Formula & Case & Functional & Remark & Result \\
\hline
a Si dangling bond (backed by three C) near the interface of nitrided SiO2 on the polar faces of 4H-SiC & 0.7 Å into the 4H-SiC from interface 1, the Si face, (0001), of 4H-SiC against nitrided SiO2, total charge 0, reaction: Si• + NH3 → Si-NH2 + H & r2SCAN+rVV10 & one path at one site in one model; the bonds that change differ from those named; not checked against measurements & apparent reaction barrier measured from the isolated neutral dangling bond and gaseous NH3 0.41 eV; energy of the reaction-path end point relative to the neutral dangling bond and NH3 at infinite separation 0.11 eV \\
a Ge dangling bond (backed by three Ge) near the interface of GeO2 on Ge(001) & 0.9 Å into the Ge from interface 1, total charge 0, reaction: among the atoms of Ge• + NH3, a step that breaks Ge-Ge and N-H and forms Ge-H and Ge-N & r2SCAN+rVV10 & one path at one site in one model; a more direct path may be much lower; may include a change elsewhere in the stack; more than one step, with one saddle converged; not checked against measurements & apparent reaction barrier measured from the isolated neutral dangling bond and gaseous NH3 1.58 eV \\
Si dangling bond (three O back bonds) near the SiO2/Si(001) interface (model 2) & 2.6 Å into the amorphous SiO2 from interface 1, total charge 0, reaction: Si• + NH3 → Si-NH2 + H & LC-ωPBE & one path at one site in one model; the bonds that change differ from those named; the released atom ends up bonded, not free; only one step of a longer route, starting from an intermediate; not checked against measurements & apparent reaction barrier measured from the isolated neutral dangling bond and gaseous NH3 0.60 eV; energy of the reaction-path end point relative to the neutral dangling bond and NH3 at infinite separation -0.70 eV \\
threefold-coordinated Si with two O and one Ge neighbours near the SiO2/Ge(001) interface & 1.1 Å into the amorphous SiO2 from interface 2, total charge 0, reaction: Si• + NH3 → Si-NH2 + H & HISS & one path at one site in one model; the bonds that change differ from those named; the released atom ends up bonded, not free; an end point may not be fully relaxed; more than one step, with one saddle converged; not checked against measurements & apparent reaction barrier measured from the isolated neutral dangling bond and gaseous NH3 0.39 eV \\